DFT results

Crystal  Case  Functional  Remark  Shortest Mo-Mo bond length at the adsorbate/surface interface [Å]  Nearest-neighbour C_ads–Mo_surf distance [Å]  Nearest-neighbour O_ads–Mo_surf distance [Å]  r(Mo–C) within the adsorbate [Å]  r(C–O) within the adsorbate [Å]
Mo(CO) adsorbed on Mo(110) with an C precoverage of 11.6 nm⁻²  lateral cell area: 1.12 nm²  rev-vdW-DF2  the surface itself rearranges; the layer rearranges into a lower form than its reference; the layer has a lower arrangement that the search missed; the search may have missed a lower arrangement of the layer; may include a further rebuilding of the surface  2.60  2.24  2.29  1.99  1.22